Calculated properties

[r2SCAN + spin-orbit coupling] C7H6N4 (P21/c): hole-band spin splitting = 0.00 meV, VB spin-splitting coefficient α = 0.00 eV Å, spin-orbit-induced spin splitting in the conduction band = 0.00 meV, conduction band spin splitting parameter αc = 0.00 eV Å
[r2SCAN+rVV10] Ni5AlTe2 (I4/mmm): imaginary dielectric function ε2 (interband only) at 3 eV = 7.1, imaginary dielectric function ε2 (interband only) at 5 eV = 5.7
[r2SCAN+U] Dy5Mo2O12 (C2): C11 = 304 GPa, C12 = 101 GPa, C13 = 130 GPa, C22 = 246 GPa, C23 = 112 GPa, C33 = 289 GPa
[r²SCAN] Y2TiPd9 (P4/mmm): imaginary dielectric function ε2 (interband only) at 3 eV = 28, imaginary dielectric function ε2 (interband only) at 5 eV = 8.6